CsTlSe (P4/nmm, No. 129)
functional: SevenNet-0 (machine-learned potential)
remark: doubtful: it relaxed to a cell whose proportions differ from the given one's by over 8%; without LO-TO splitting
ω_max(Γ): 112 1/cm

NaRuS3 (R-3, No. 148)
functional: MACE-MPA-0 (machine-learned potential)
remark: without LO-TO splitting
ω_max(Γ): 337 1/cm

Hf3Zr3CoSb2 (P-62m, No. 189)
functional: SG4
remark: without LO-TO splitting
ω_max(Γ): 214 1/cm

rubidium germanium chloride (RbGeCl3) (Cmcm, No. 63)
functional: PBEsol
remark: without LO-TO splitting
ω_max(Γ): 234 1/cm